crystal; symmetry; case; method; remark; result
Cs4Rb8Cu12SbO4(AsO4)7; R3m; -; r²SCAN; -; formation energy per atom -1.38 eV atom⁻¹
monoclinic BeSrBaO3; P21/c; -; r²SCAN; -; "volumetric mass density 5.03 g cm⁻³; E_coh 5.60 eV atom⁻¹"
cubic WMn2Si; Fm-3m; H interstitial defect (H(i)); r²SCAN; -; "binding energy E_b of one inserted H atom -1.26 eV; ΔV_rel(H_i) 2.4 Å^3; H-induced change in net cell magnetic moment (one atom added) 0.00 μ_B"
orthorhombic manganese(II) molybdate; Cmcm; -; r²SCAN; -; "shear modulus 34 GPa; Young modulus 85 GPa"
orthorhombic Sn4In4Cu3Ni8; Amm2; -; r²SCAN; -; "volumetric mass density 8.85 g cm⁻³; E_compound − E_competing phases 96 meV atom⁻¹; E_coh 3.87 eV atom⁻¹; Fermi-level density of states 0.49 per eV per atom"
triclinic RbKNa2Bi2Si2O13C2; P1; -; r2SCAN+rVV10; or more; largest principal effective mass of holes 50 m0
BiAs; Pnma; -; r2SCAN+rVV10; -; "shear modulus 16 GPa; Young modulus 42 GPa"
monoclinic thallium gallium ditelluride; C2/c; -; derived from a search for surface states (r2SCAN); -; semilocal E_g(surface)/E_g(bulk) 100 %
orthorhombic Al2Na2Te3S; Cmcm; -; r²SCAN; -; "volumetric mass density 3.90 g cm⁻³; E_compound − E_competing phases 45 meV atom⁻¹; E_coh 3.33 eV atom⁻¹"
tetragonal Sc2Nd2BaO7; P42/mnm; -; HSE; 4f levels left out; calculated energy gap 5.16 eV
La29As24Te4Se3; I4/mmm; -; r2SCAN+rVV10; -; "elongation of the Wulff shape 1; flatness of the crystal's equilibrium form 1.09; area-weighted mean surface energy from the Wulff construction 0.69 J/m²; energy of formation for a particle 5 nanometres in size -1.654 eV atom⁻¹; Wadell sphericity of the Wulff polyhedron 0.81"
rhombohedral HfP2S6; R3; -; r²SCAN; -; formation energy per atom -0.79 eV atom⁻¹
triclinic CrAg2Ge8Te11; P1; (1-13) surface plane, slab: large; r²SCAN; -; "r²SCAN ΔE_ads(H) 0.46 eV; E_ads of CO (r2SCAN) -1.02 eV; E_ads(H) − E_ads(CO) (r²SCAN) 1.48 eV"
Cs2SrTaO4F; Cmcm; -; a fit to the RPA's screening (on r2SCAN's bands); -; screening wavenumber 1.31 Å⁻¹
V8S7; Pm; -; r²SCAN; -; cell volume per atom 16.1 A^3/atom
monoclinic Al3Na4Ge3O14H; Cc; NM calculation; r²SCAN; -; calculated energy gap 3.01 eV
hexagonal GaNiCe; P-62m; -; r²SCAN; -; net magnetization 0.00 μB/atom
rhombohedral La3O; R-3c; -; r²SCAN; -; net magnetization 0.00 μB/atom
trigonal W18PdS35; P3m1; (11-20) surface plane; r2SCAN+rVV10; -; specific surface energy 2.25 J/m²
TiCoGa4Si; P4/mmm; -; r²SCAN; -; net magnetization 0.00 μB/atom
rhombohedral bismuth iron oxide; R-3; -; r2SCAN+U+rVV10; -; calculated energy gap 2.25 eV
Cs2Th2As3; R-3m; -; rev-vdW-DF2; -; "volumetric mass density 5.83 g cm⁻³; E_compound − E_competing phases 21 meV atom⁻¹; Fermi-level density of states 0.34 per eV per atom"
orthorhombic Ta3ScO9; Pmc21; -; r²SCAN; -; "volumetric mass density 7.53 g cm⁻³; E_compound − E_competing phases 29 meV atom⁻¹; E_coh 7.35 eV atom⁻¹"
RaSe3S4; P3; -; HSE; -; calculated energy gap 2.17 eV
tetragonal Zn6Pd6Rh2Te; P4mm; -; r²SCAN; -; bulk elastic modulus 146 GPa
InNbO3; R-3; -; r2SCAN+rVV10; -; "shear modulus 22 GPa; Young modulus 55 GPa"
Sc5Sb2Te2; Cmce; -; r2SCAN+rVV10; -; "elongation of the Wulff shape 1.02; flatness of the crystal's equilibrium form 1.15; Wulff area fraction of the main facet family 25 %; area-weighted mean surface energy from the Wulff construction 0.96 J/m²; energy of formation for a particle 5 nanometres in size -0.919 eV atom⁻¹; Wadell sphericity of the Wulff polyhedron 0.95"
monoclinic ZrCa11C24; C2/m; -; r2SCANh; -; "calculated E_g (with SOC) 1.16 eV; E_compound − E_competing phases 124 meV atom⁻¹"
Mn3Fe4Co9; Pm-3m; -; r²SCAN; -; bulk elastic modulus 196 GPa
orthorhombic Mn2CaAsN; Cmcm; -; r²SCAN; -; "maximum atomic magnetic moment μ_max 3.11 μ_B; saturation magnetization 0.00 T; energy gain of the FM state over the most stable alternative spin configuration -464 meV per magnetic atom"
GeW8Se7S8; P3m1; -; r2SCAN+D4; the magnetic order is undecided; net magnetization 0.00 μB/atom
rhombohedral TaAlCaSrO6; R3; -; r²SCAN; -; formation energy per atom -3.35 eV atom⁻¹